First-principles data

Calculations on MgRu2Si [Fm-3m] with r2SCAN yield a PDOS(EF) of ruthenium 4d orbitals per eV per atom of Ru of 1.39 and a PDOS(EF) of silicon 3p orbitals per eV per atom of Si of 0.17.
With r2SCAN, we obtain for CaYGa2Al2 [P-3m1] a PDOS(EF) of calcium 3d orbitals per eV per atom of Ca of 0.32, a PDOS(EF) of yttrium 4d orbitals per eV per atom of Y of 0.56, a PDOS(EF) of gallium 4s orbitals per eV per atom of Ga of 0.009, a PDOS(EF) of gallium 4p orbitals per eV per atom of Ga of 0.19 and a PDOS(EF) of aluminum 3p orbitals per eV per atom of Al of 0.29.
With r2SCAN, we obtain for monoclinic Cu3Ag2Al2 [C2/m] a PDOS(EF) of copper 3d orbitals per eV per atom of Cu of 0.084, a PDOS(EF) of silver 4d orbitals per eV per atom of Ag of 0.048 and a PDOS(EF) of aluminum 3p orbitals per eV per atom of Al of 0.39.
Calculations on TaCoIrCu [F-43m] with r2SCAN yield a PDOS(EF) of tantalum 5d orbitals per eV per atom of Ta of 0.36, a PDOS(EF) of cobalt 3d orbitals per eV per atom of Co of 0.45, a PDOS(EF) of iridium 5d orbitals per eV per atom of Ir of 0.27 and a PDOS(EF) of copper 3d orbitals per eV per atom of Cu of 0.15.
Calculations on orthorhombic Sc3Mn2Ga6 [Pnma] with r2SCAN yield a PDOS(EF) of scandium 3d orbitals per eV per atom of Sc of 0.65, a PDOS(EF) of manganese 3d orbitals per eV per atom of Mn of 0.65, a PDOS(EF) of gallium 4s orbitals per eV per atom of Ga of 0.026 and a PDOS(EF) of gallium 4p orbitals per eV per atom of Ga of 0.20.
With r2SCAN, we obtain for TaSi [Immm] a PDOS(EF) of tantalum 5d orbitals per eV per atom of Ta of 0.23 and a PDOS(EF) of silicon 3p orbitals per eV per atom of Si of 0.033.
With r2SCAN, we obtain for rhombohedral Y4AgZnAl2 [R-3m] a PDOS(EF) of yttrium 4d orbitals per eV per atom of Y of 1.16, a PDOS(EF) of silver 4d orbitals per eV per atom of Ag of 0.14, a PDOS(EF) of zinc 3d orbitals per eV per atom of Zn of 0.013 and a PDOS(EF) of aluminum 3p orbitals per eV per atom of Al of 0.18.
With r2SCAN, we obtain for tetragonal CaPt2AlSi [I-4m2] a PDOS(EF) of calcium 3d orbitals per eV per atom of Ca of 0.34, a PDOS(EF) of platinum 5d orbitals per eV per atom of Pt of 0.25, a PDOS(EF) of aluminum 3p orbitals per eV per atom of Al of 0.35 and a PDOS(EF) of silicon 3p orbitals per eV per atom of Si of 0.43.
With r2SCAN, we obtain for RuPt2Au [R-3m] a PDOS(EF) of ruthenium 4d orbitals per eV per atom of Ru of 1.69, a PDOS(EF) of platinum 5d orbitals per eV per atom of Pt of 1.03 and a PDOS(EF) of gold 5d orbitals per eV per atom of Au of 0.17.
With r2SCAN, we obtain for Ho2FeGa8 [P4/mmm] a PDOS(EF) of holmium 5d orbitals per eV per atom of Ho of 0.33, a PDOS(EF) of iron 3d orbitals per eV per atom of Fe of 0.88, a PDOS(EF) of gallium 4s orbitals per eV per atom of Ga of 0.060 and a PDOS(EF) of gallium 4p orbitals per eV per atom of Ga of 0.17.
With r2SCAN, we obtain for MgIrP [Pnma] a PDOS(EF) of iridium 5d orbitals per eV per atom of Ir of 0.35 and a PDOS(EF) of phosphorus 3p orbitals per eV per atom of P of 0.26.
With r2SCAN, we obtain for orthorhombic La2Ni3Al5 [Ibam] a PDOS(EF) of lanthanum 5d orbitals per eV per atom of La of 0.46, a PDOS(EF) of lanthanum 4f orbitals per eV per atom of La of 0.059, a PDOS(EF) of nickel 3d orbitals per eV per atom of Ni of 0.37 and a PDOS(EF) of aluminum 3p orbitals per eV per atom of Al of 0.26.
With r2SCAN, we obtain for tetragonal ZrTiZnAl [P4mm] a PDOS(EF) of zirconium 4d orbitals per eV per atom of Zr of 1.02, a PDOS(EF) of titanium 3d orbitals per eV per atom of Ti of 0.84, a PDOS(EF) of zinc 3d orbitals per eV per atom of Zn of 0.015 and a PDOS(EF) of aluminum 3p orbitals per eV per atom of Al of 0.15.
With r2SCAN, we obtain for tetragonal Au4In3 [I4/mmm] a PDOS(EF) of gold 5d orbitals per eV per atom of Au of 0.070, a PDOS(EF) of indium 5s orbitals per eV per atom of In of 0.12 and a PDOS(EF) of indium 5p orbitals per eV per atom of In of 0.27.
With r2SCAN, we obtain for tetragonal Pd9PtAu2 [P4/mmm] a PDOS(EF) of palladium 4d orbitals per eV per atom of Pd of 1.35, a PDOS(EF) of platinum 5d orbitals per eV per atom of Pt of 1.48 and a PDOS(EF) of gold 5d orbitals per eV per atom of Au of 0.30.
With r2SCAN, we obtain for hexagonal SmCuPb [P63mc] a PDOS(EF) of samarium 5d orbitals per eV per atom of Sm of 0.24, a PDOS(EF) of copper 3d orbitals per eV per atom of Cu of 0.034, a PDOS(EF) of lead 6s orbitals per eV per atom of Pb of 0.002 and a PDOS(EF) of lead 6p orbitals per eV per atom of Pb of 0.073.
Calculations on monoclinic Ca6CuAg3 [P21/m] with r2SCAN yield a PDOS(EF) of calcium 3d orbitals per eV per atom of Ca of 0.57, a PDOS(EF) of copper 3d orbitals per eV per atom of Cu of 0.052 and a PDOS(EF) of silver 4d orbitals per eV per atom of Ag of 0.025.
With r2SCAN, we obtain for Mn2RuGe [F-43m] a PDOS(EF) of manganese 3d orbitals per eV per atom of Mn of 0.63, a PDOS(EF) of ruthenium 4d orbitals per eV per atom of Ru of 0.73, a PDOS(EF) of germanium 4s orbitals per eV per atom of Ge of 0.034 and a PDOS(EF) of germanium 4p orbitals per eV per atom of Ge of 0.34.
Calculations on orthorhombic Ca12MgZn5 [Immm] with r2SCAN yield a PDOS(EF) of calcium 3d orbitals per eV per atom of Ca of 0.86 and a PDOS(EF) of zinc 3d orbitals per eV per atom of Zn of 0.005.
Calculations on orthorhombic HoCrB4 [Pbam] with r2SCAN yield a PDOS(EF) of holmium 5d orbitals per eV per atom of Ho of 0.075, a PDOS(EF) of chromium 3d orbitals per eV per atom of Cr of 0.098 and a PDOS(EF) of boron 2p orbitals per eV per atom of B of 0.011.
Calculations on monoclinic Sr2Mg6Zn [C2/m] with r2SCAN yield a PDOS(EF) of strontium 4d orbitals per eV per atom of Sr of 0.87 and a PDOS(EF) of zinc 3d orbitals per eV per atom of Zn of 0.004.
With r2SCAN, we obtain for tetragonal TaNb14Rh [P4/mmm] a PDOS(EF) of tantalum 5d orbitals per eV per atom of Ta of 1.02, a PDOS(EF) of niobium 4d orbitals per eV per atom of Nb of 0.92 and a PDOS(EF) of rhodium 4d orbitals per eV per atom of Rh of 0.37.
Calculations on orthorhombic ScPd2Si [Pnma] with r2SCAN yield a PDOS(EF) of scandium 3d orbitals per eV per atom of Sc of 0.64, a PDOS(EF) of palladium 4d orbitals per eV per atom of Pd of 0.16 and a PDOS(EF) of silicon 3p orbitals per eV per atom of Si of 0.33.
With r2SCAN, we obtain for monoclinic Sc4BiAsSe2 [P2/m] a PDOS(EF) of scandium 3d orbitals per eV per atom of Sc of 0.81, a PDOS(EF) of bismuth 6s orbitals per eV per atom of Bi of 0.003, a PDOS(EF) of bismuth 6p orbitals per eV per atom of Bi of 0.12, a PDOS(EF) of arsenic 4s orbitals per eV per atom of As of 0.004, a PDOS(EF) of arsenic 4p orbitals per eV per atom of As of 0.062 and a PDOS(EF) of selenium 4p orbitals per eV per atom of Se of 0.060.
With r2SCAN, we obtain for monoclinic Ba5Au2Zn5 [C2/m] a PDOS(EF) of barium 5d orbitals per eV per atom of Ba of 0.92, a PDOS(EF) of gold 5d orbitals per eV per atom of Au of 0.045 and a PDOS(EF) of zinc 3d orbitals per eV per atom of Zn of 0.004.
Calculations on orthorhombic Y6Fe2Au [Immm] with r2SCAN yield a PDOS(EF) of yttrium 4d orbitals per eV per atom of Y of 0.85, a PDOS(EF) of iron 3d orbitals per eV per atom of Fe of 0.53 and a PDOS(EF) of gold 5d orbitals per eV per atom of Au of 0.11.
With r2SCAN, we obtain for tetragonal ZrNi5P [P4/mmm] a PDOS(EF) of zirconium 4d orbitals per eV per atom of Zr of 0.32, a PDOS(EF) of nickel 3d orbitals per eV per atom of Ni of 0.44 and a PDOS(EF) of phosphorus 3p orbitals per eV per atom of P of 0.38.
Calculations on trigonal BaCePt2As2 [P-3m1] with r2SCAN yield a PDOS(EF) of barium 5d orbitals per eV per atom of Ba of 0.14, a PDOS(EF) of cerium 5d orbitals per eV per atom of Ce of 0.19, a PDOS(EF) of cerium 4f orbitals per eV per atom of Ce of 3.63, a PDOS(EF) of platinum 5d orbitals per eV per atom of Pt of 0.16, a PDOS(EF) of arsenic 4s orbitals per eV per atom of As of 0.012 and a PDOS(EF) of arsenic 4p orbitals per eV per atom of As of 0.25.
Calculations on orthorhombic Sc3Ni3Zn8 [Immm] with r2SCAN yield a PDOS(EF) of scandium 3d orbitals per eV per atom of Sc of 1.01, a PDOS(EF) of nickel 3d orbitals per eV per atom of Ni of 0.52 and a PDOS(EF) of zinc 3d orbitals per eV per atom of Zn of 0.012.
Calculations on LaSn3S6 [P21/m] with r2SCAN+rVV10 yield a PDOS(EF) of lanthanum 5d orbitals per eV per atom of La of 0.19, a PDOS(EF) of lanthanum 4f orbitals per eV per atom of La of 0.089, a PDOS(EF) of tin 5s orbitals per eV per atom of Sn of 0.41, a PDOS(EF) of tin 5p orbitals per eV per atom of Sn of 0.095 and a PDOS(EF) of sulfur 3p orbitals per eV per atom of S of 0.32.
With r2SCAN, we obtain for rhombohedral Ta3V3Rh2 [R32] a PDOS(EF) of tantalum 5d orbitals per eV per atom of Ta of 0.29, a PDOS(EF) of vanadium 3d orbitals per eV per atom of V of 0.68 and a PDOS(EF) of rhodium 4d orbitals per eV per atom of Rh of 0.27.
With r2SCAN, we obtain for rhombohedral Cu3Rh3Se8 [R-3m] a PDOS(EF) of copper 3d orbitals per eV per atom of Cu of 0.51, a PDOS(EF) of rhodium 4d orbitals per eV per atom of Rh of 0.74 and a PDOS(EF) of selenium 4p orbitals per eV per atom of Se of 0.88.